Calculated properties

Crystal & System & Functional & Remark & Result \\
\hline
La$_2$Si$_2$O$_7$ with an amorphous structure & reaction Si-O + CH3OH → Si-OCH3 + H-O of one molecule with one Si-O bond, at one 1.63 Å bond picked for a low transition state and for a low product, with the attacked Si bonded to 4 O, and the leaving O to 1 Si and 2 La at angles of 100° and 130° to the bond & transition-state theory on r²SCAN+rVV10 & not checked against measurements; a learned potential made the glass; other bonds change too; may be several orders of magnitude too high; the search is unsure in glasses with a metal; the highest of 2 saddles; includes a lasting rearrangement of the glass; no tunnelling or back reaction & base-10 logarithm of the per-bond reaction rate in s⁻¹ under equilibrium with the gas phase (p = 1 bar, T = 25 °C) 4.3 \\
ZnSnO$_3$ with an amorphous structure & reaction Zn-O + H2O → Zn-OH + H-O of one molecule with one Zn-O bond, for one 2.01 Å bond chosen for a low-energy transition state, attacked Zn bonded to 4 O, leaving O bonded to 2 Sn and 1 Zn at 98° and 132° to that bond & transition-state theory on r²SCAN+rVV10 & not checked against measurements; a learned potential made the glass; other bonds change too; the search is unsure in glasses with a metal; includes a lasting rearrangement of the glass; no tunnelling or back reaction & base-10 logarithm of the per-bond reaction rate in s⁻¹ under equilibrium with the gas phase (p = 1 bar, T = 400 °C) 4.7; base-10 logarithm of the per-bond reaction rate in s⁻¹ under equilibrium with the gas phase (p = 1 bar, T = 900 °C) 4.9 \\